A nearest-neighbor Hf$_\text{Y}$–O$_\text{i}$ pair in cubic Y$_{2}$O$_{3}$ [Ia-3, no. 206] (charge -1, on the Y site with 6 O at 2.25 to 2.33 Å, atom: Y with 7 O at 2.24 to 2.46 Å, 2.3 Å from the defect) was studied in DFT-r2SCAN, where its net Bader charge on Y in the ground state equals 2.22 e and its change in Y Bader charge relative to the perfect crystal equals 0.02 e. Y interstitial migration in WN [Pm-3m, no. 221] was studied in DFT-r2SCAN, where its q$_{Bader}$(Y) at the transition state equals 1.64 e, its local magnetic moment on Y in the transition state equals 0.01 Bohr magnetons, its V$_{rel}$ (saddle point) equals 20.1 Å³, its d$_{min}$(Y-N) at the TS equals 2.18 Å and its d$_{min}$(Y-W) at the TS equals 2.82 Å.